At the r²SCAN+rVV10 with HSE06 band edges level, a Be-on-Cd substitution (Be_Cd) in wurtzite cadmium(II) selenide (chemical potentials referenced to the elemental phases) (remark: not checked against measurements) shows an E_form (EF at midgap) of -0.01 eV and a q minimizing the formation energy E_f(q) at EF = Eg/2 above the VBM of 0.00 e.
At the rev-vdW-DF2 with HSE06 band edges level, an interstitial B atom (B_i) in rhombohedral Bi3SbTe6 (space group #166) (ordered compound, μi set to the pure elements) (remark: a lower state may be missing; not checked against measurements) shows an E_form (EF at midgap) of 2.26 eV and a q minimizing the formation energy E_f(q) at EF = Eg/2 above the VBM of 1 e.